With r2SCAN, we obtain for Au₂InO₄ [I4₁/a] a density of states within about 0.4 eV of the Fermi level of 0.475 states/eV per atom.
Calculations on Sr₄Se₃ [R3̄m] with r2SCAN yield a density of states within about 0.2 eV of the Fermi level of 0.195 states/eV per atom, a shear modulus (Hill average) of 19.08 GPa, a Young's modulus (Hill average) of 48.15 GPa, an elastic constant C11 of 61.48 GPa, an elastic constant C12 of 20.08 GPa and an elastic constant C13 of 19.00 GPa.
Calculations on Ag₂HfS₂Se [C2/m] (uniaxial [010] strain of +2%, laterally clamped) with HSE06 yield a calculated band gap of 2.03 eV.
With rev-vdW-DF2, we obtain for Au₂N₂C₂SO [Pm] a volume of 17.8 Å³/atom.
Calculations on L21 TaCo₂Al (+0.5% (001) biaxial strain) with PET-OMat-S (machine-learned potential) yield a volume of 13.2 Å³/atom.
Calculations on GaSeF [P6₃mc] with TASK yield a calculated smallest direct gap of 1.627 eV.
Calculations on Mg₃HfTi₂Ag₆ [Cmmm] with MACE-MPA-0 (machine-learned potential) yield a volume of 18.4 Å³/atom.
Calculations on SiAsS₃ [C2/m] with vdW-DF-cx yield a calculated smallest direct gap of 1.773 eV.
With MACE-MPA-0 (machine-learned potential), we obtain for BaHOBr [P6₃mc] a shear modulus (Hill average) of 8.29 GPa, a Young's modulus (Hill average) of 22.70 GPa, an elastic constant C11 of 47.85 GPa, an elastic constant C12 of 25.77 GPa, an elastic constant C13 of 16.36 GPa and an elastic constant C33 of 49.51 GPa.
Calculations on FeNb₂S₆ [Cc] with mTASK yield a net moment of 0.01 μB/atom.
With SevenNet-0 (machine-learned potential), we obtain for LiAu₂ [Fd3̄m] (in the LiPt₂ lattice) (remark: without LO-TO splitting) a top optical phonon of 325 cm-1.
With vdW-DF, we obtain for Pd₆In₂BiSb [P6̄m2] (in the Ni₆In₂BiSb lattice) a density of states within about 0.2 eV of the Fermi level of 0.380 states/eV per atom.